First-principles data

crystal, symmetry, case, theory, remark, result
(100)-oriented SnAg₂BaS₂Se₂ surface, "C2, monoclinic", 8.2 Å film, HSE, -, electron affinity 3.64 eV
ZrAu2, -, "(100) film, about 7 Å thick, with Ag for the outermost Au", HSE12s, -, N(E) within ~0.2 eV of EF 0.835 states/eV per atom
AgRh₂Se₄, "I4₁/amd, tetragonal", "I_Se, 1 in 16", HSE, -, N(E) within ~0.4 eV of EF 0.367 states/eV per atom
TaZr₂Se₆, "R3̄, rhombohedral", -, r2SCAN+D3(BJ), -, N(E) within ~0.4 eV of EF 0.388 states/eV per atom
(112̄0)-oriented Ba₂H₃I surface, "P3̄m1, trigonal", 4.4 Å film, LDA, -, "theoretical direct gap Eg,dir 3.271 eV"
Mg4CuIn, C2/c, "(010) surface, 12.4 Å film", HSE, -, workfunction 3.78 eV
Sn₃Ge₄S₃Te₄, "Cm, monoclinic", "S_Te× (site 3 of 4), 42-atom cell, from the pure elements", r²SCAN, -, formation enthalpy -0.31 eV
(101)-oriented ordered PbSe₀.₅Te₀.₅ surface, "I4₁/amd, tetragonal", 11.2 Å film, WC, doubtful: it includes the strain energy of another functional's geometry, surface energy γ 0.28 J/m^2